First-principles data

DFT (PBE) gives NaC (space group I41/acd) (+0.75% biaxial strain in the (001) plane) a strain energy of 0.367 meV atom⁻¹ and a mean in-plane normal stress in the tension-positive convention of 0.476 GPa. rev-vdW-DF2 predicts that ordered Sn$_{0.5}$Ge$_{0.5}$O (space group P4/nmm) ((001)-plane biaxial strain: -1.5%) has a cell volume per atom of 15.7 Å3/atom. r2SCAN meta-GGA predicts that Nb$_{6}$C$_{5}$N (space group C2/m) has a calculated energy gap of 0.00 eV. optB88-vdW gives BaMnO$_{3}$ (barium manganite) (space group R3m) ((0001) plane strained biaxially by +4.5%, remaining dimensions unchanged) (remark: doubtful) an electron effective mass of 4.09 m_0.